Calculated properties

r2SCAN meta-GGA predicts that rhombohedral sulfur (R-3) (remark: doubtful) has a CBM effective mass of 1.32 m₀.